## In₂GeTe in I4̄2d, tetragonal, (001) biaxial strain, ε = -1.6%
HISS results
V/N: 31.6 Å3/atom

## CrTiSi₃C₅ in P3m1, trigonal
PET-OMat-S (machine-learned potential) results
elastic constant C44: 57.67 GPa
VRH Poisson's ratio: 0.292
longitudinal sound speed in the polycrystalline material: 9.064 km/s
transverse elastic wave velocity in the polycrystal: 4.910 km/s
ΘD (elastic): 728.3 K

## Co₅Si in Cmmm, orthorhombic
GGA-PBEsol results
ΔEf: -0.20 eV/atom

## CrNbHfN₃ in Imm2, orthorhombic
HSE results
V/N: 10.5 Å3/atom